crystal & space group & theory & absorption cross section per unit volume of a small sphere in water from 400 to 700 nm [μm²/μm³] & absorption cross section per unit volume of a small sphere in water from 700 to 1350 nm [μm²/μm³] \\
\hline
ScTiIrCu & No. 216 & DFT-r2SCAN & 18 & 5.9 \\
TiAuGa2 & P4/mmm & DFT-r2SCAN & 12 & 5.7 \\
Y3Ir2Au & P4/mmm & DFT-r2SCAN & 24 & 5.2 \\
Y$_{2}$MgAu$_{4}$Zn$_{3}$ & No. 115 & DFT-r2SCAN & 31 & 3.1 \\
Nb$_{5}$Ir$_{4}$Pt & No. 123 & DFT-r2SCAN & 9.1 & 5.7 \\
Cu$_{2}$PdSnS$_{4}$ & No. 121 & DFT-r2SCAN & 18 & 17 \\
Sr$_{2}$Pd$_{3}$AgZn$_{4}$ & No. 115 & DFT-r2SCAN & 30 & 3.9 \\
Sr$_{2}$Ir$_{4}$SnSb$_{3}$ & No. 115 & DFT-r2SCAN & 24 & 6.2 \\